Compound  Space group  Theory  in-plane electron effective mass m*ab [m_e]  me* along c [m_e]
Ba3InRh2O9  P6_3/mmc  r²SCAN  5.2  4.9